Calculated properties

1. amorphous HfO2 with 6.7 OH per nm², reaction O-H* + SiMe2(nOct)(NMe2) → O-SiMe2(nOct)* + HNMe2 (SiMe2(nOct)(NMe2) = (dimethylamino)dimethyl(octyl)silane), 2.39 nm² cell: optB88-vdW//r²SCAN+rVV10 (remark: r2SCAN+rVV10 missed its lab check on barriers; a lower path may exist; one patch of a glass that a learned potential made) transition-state energy referenced to the reactants at infinite separation -0.54 eV
2. Ru(0001) + (2×2)-O_hcp at θ = 1/4, reaction HfCp(NMe2)3 → C11H22HfN3* + H* (by C-H scission, on the surface's metal atoms; HfCp(NMe2)3 = (cyclopentadienyl)tris(dimethylamido)hafnium), in-plane cell area 1.01 nm²: rev-vdW-DF2//r²SCAN+rVV10 (remark: r2SCAN+rVV10 missed its lab check on barriers; crowded by its periodic images; the adsorbed molecule has a nearly broken bond) activation barrier from the adsorbed state 0.52 eV
3. bare NiAl(110), reaction Ru(EtCp)2 → C14H17Ru* + H* (by C-H scission; Ru(EtCp)2 = bis(ethylcyclopentadienyl)ruthenium) at a full inhibitor layer of butanethiol (bound by BuSH → C4H9S* + ½ H2; 6.5 per nm²), less one molecule per cell,, 0.92 nm² cell: r²SCAN+rVV10 (remark: not checked against measurements; a higher saddle may lie on the way; a lower path may exist; the reference layer relaxed to a lower form) transition-state energy referenced to the reactants at infinite separation 3.10 eV, activation barrier from the adsorbed state 3.86 eV, shift of the transition-state energy by the inhibitor, inhibited less uninhibited surface, each at its best site 3.26 eV
4. pristine TiN(100), reaction Ru(cymene)(chd) → Ru(chd)* + cymene* (Ru(cymene)(chd) = (1,3-cyclohexadiene)(p-cymene)ruthenium) at a full inhibitor layer of acetylacetone (enol) (bound by Hacac → C5H7O2* + ½ H2; 3.4 per nm²), less one molecule per cell,, in-plane cell area 1.78 nm²: optB88-vdW//r²SCAN+rVV10 (remark: not checked against measurements; from a constrained structure, not a true saddle; its electronic state is in doubt) activation barrier from the adsorbed state 5.21 eV
5. AlN(0001), with NH2 on three in four of the top Al atoms and NH3 on the rest, carrying the product of N-H* + MoCp2H2 → N-MoH2(C5H5)* + CpH, reaction MoH2(C5H5)* + H2 → MoH3* + CpH, surface cell area 1.00 nm², p = 10 Pa: transition-state theory on rev-vdW-DF2//r²SCAN+rVV10 (remark: not checked against measurements; a higher saddle may lie on the way; a spin crossing wasn't calculated; the polar slab has an unscreened field; the precursor's own reaction is doubtful; the product can fall back, so it assumes a further step that takes 1 s) log10(net TOF / s⁻¹) at 150 °C, without competing reactions -12.5, log10(net TOF / s⁻¹) at 250 °C, without competing reactions -11.7, log10(net TOF / s⁻¹) at 350 °C, without competing reactions -11.5, log10(net TOF / s⁻¹) at 450 °C, without competing reactions -9.4
6. bare Cu(111) slab, reaction Hf(NMe2)4 → Hf(NMe2)3* + NMe2* (Hf(NMe2)4 = tetrakis(dimethylamido)hafnium) at a full inhibitor layer of isopropanol (bound by iPrOH → C3H7O* + ½ H2; 3.4 per nm²), less one molecule per cell,, in-plane cell area 1.48 nm²: r²SCAN+rVV10 (remark: an unconfirmed saddle; the inhibitors move aside, over an unknown barrier) q_B(reacting Hf, TS) from Bader charge analysis 2.28 e, q_B(reacting N, TS) from Bader charge analysis -1.14 e
7. methylated amorphous SiO2 (a model of SiOCH), with 2.8 Si-CH3 and 1.4 OH per nm², reaction [C4H9O3P]H* + Ru(EtCp)(dmpd) → [C4H9O3P]Ru(EtCp)* + Hdmpd (Ru(EtCp)(dmpd) = (2,4-dimethylpentadienyl)(ethylcyclopentadienyl)ruthenium) at a full inhibitor layer of butylphosphonic acid (bound by BuPO3H2 + OH* → PC4H10O3* + H2O; 0.7 per nm²), 1.45 nm² cell, gas at 10 Pa: transition-state theory on ωB97M-V//r²SCAN+rVV10 (remark: not checked against measurements; from a constrained structure, not a true saddle; one patch of a glass that a learned potential made; the slab may have a lower form; the top may be a constrained point on the way into the layer; with estimated vibrations) log10 of the rate constant from the adsorbed state in s⁻¹ at 250 °C -2.5, log10(k_−1/s⁻¹) for the reverse step at 250 °C 3.7, log10 of the reaction probability at 250 °C -13.2
8. bare Pt(111) slab, reaction C5H14NSi* → CH2* + C4H12NSi* at a full inhibitor layer of (dimethylamino)trimethylsilane (bound by SiMe3(NMe2) → SiC5H14N* + ½ H2; 1.8 per nm²), in-plane cell area 1.67 nm²: transition-state theory on optB88-vdW//r²SCAN+rVV10 (remark: r2SCAN+rVV10 missed its lab check on layers' densities and losses; the products may lie far above their lowest places; with estimated vibrations) log10(k_−1/s⁻¹) for the reverse step at 250 °C 6.4